DFT results

CoPdF4 (space group Cmmm), +1.5% isotropic strain within the (001) plane; CHGNet 0.3.0 (machine-learned potential); energy difference ΔE with respect to the unstrained lattice 1.279 meV/atom; avg. in-plane stress (+ = tension) 0.985 GPa
SnSSe, isolated sheet; WC; calculated band gap 0.90 eV
Li2PtC2 (space group P-3m1), +1% uniaxial strain along [11-20], other dimensions held; LAK; calculated Eg (direct) 0.437 eV
anatase hafnium dioxide, -3% isotropic strain within the (001) plane; PBE; ε⊥ (normal to the (001) plane) 4.034 %